Simulation summary

WC predicts that BiMg₂I (space group #123) has a calculated energy gap of 0.00 eV.
r2SCAN gives RuCoP₂ (space group #11) (uniaxially strained by +0.5% along [010]) a DOS near E_F (about ±0.2 eV) of 0.286 states/eV per atom, a strain energy of 0.188 meV atom⁻¹ and an applied uniaxial stress (σ > 0 for tension) of 1.197 GPa.
HSE06 predicts that Pb₃Sn₃STe₅ (space group #8) (-2.4% (001) biaxial strain) has a calculated energy gap of 0.45 eV.
evGW@r2SCAN predicts that spinel cadmium aluminate (under 4 GPa pressure) has a calculated energy gap of 5.82 eV.
r2SCAN+rVV10 gives BPH₅Br (space group #36) a mean atomic volume of 13.9 Å3/atom.
r2SCAN gives Cu₂Au₃Ba (space group #191) (lattice fixed to that of BaPt₃Cu₂) an average nearest-neighbour interatomic distance of 2.696 Å and an average Au-site bond length (8 nearest neighbors) of 2.678 Å.
r2SCAN+SOC gives Cu₄Y₄Se₃STe₄ (space group #6) (remark: doubtful) a CBM effective mass of 0.69 mₑ.
r2SCAN predicts that SnInAu₂ (space group #123) (lattice fixed to that of Au₂AgSn) has a DOS near E_F (about ±0.2 eV) of 0.374 states/eV per atom.
HSE06 predicts that PtCo₃Fe (space group #11) (under 4 GPa pressure) has a magnetization M of 1.91 Bohr magnetons per atom.
HSE06+D3 predicts that C₆H₆GaIO₂ (space group #2) has a mean atomic volume of 12.9 Å3/atom.
SevenNet-l3i5 (machine-learned potential) gives titanium tritelluride (TiTe₃) (space group #123) (-1% (110) biaxial strain) a strain energy of 2.160 meV atom⁻¹ and a mean in-plane stress σ_∥ (positive = tensile) of -1.302 GPa.
SCAN predicts that ScInO3 (space group R-3) has a CBM effective mass of 0.45 mₑ.
r2SCAN predicts that MgSr₅Ba₃ (space group #44) has a DOS near E_F (about ±0.2 eV) of 1.057 states/eV per atom.
HISS gives C₁₂F₈N₄O₂ (space group #12) a calculated energy gap of 2.55 eV.
PBEsol gives PdRuY (space group #74) a mean atomic volume of 17.6 Å3/atom.
SevenNet-0 (machine-learned potential) predicts that Y6ScInN8 (space group C2/m) (+2% biaxial strain in the (001) plane) has a strain energy of 10.43 meV atom⁻¹ and a mean in-plane stress σ_∥ (positive = tensile) of 5.772 GPa.